Computed values

rev-vdW-DF2 predicts that CH2CHCHCH2(ads) on Ru(0001) (1.02 nm² cell) (remark: a forced packing, past saturation) has an average adsorption energy per adsorbate at a coverage of 4.9 nm⁻² (negative if bound) of -1.12 eV. optB88-vdW//rev-vdW-DF2 gives NO(ads) on Mo(110) (1.12 nm² cell) an average adsorption energy per adsorbate at a coverage of 0.9 nm⁻² (negative if bound) of -3.80 eV, an average adsorption energy per adsorbate at a coverage of 3.6 nm⁻² (negative if bound) of -3.86 eV, an average adsorption energy per adsorbate at a coverage of 5.3 nm⁻² (negative if bound) of -3.67 eV, an average adsorption energy per adsorbate at a coverage of 7.1 nm⁻² (negative if bound) of -3.41 eV, an average adsorption energy per adsorbate at a coverage of 8.9 nm⁻² (negative if bound) of -3.08 eV and an average adsorption energy per adsorbate at a coverage of 10.7 nm⁻² (negative if bound) of -2.88 eV. r2SCAN+rVV10//rev-vdW-DF2 gives a layer of adsorbed NO on Si-terminated hexagonal MoSi2(10-11) (1.07 nm² cell) (remark: not checked against measurements; at best metastable in rev-vdW-DF2; may be too high, as it was run without spin) an average adsorption energy per adsorbate at a coverage of 0.9 nm⁻² (negative if bound) of -2.62 eV.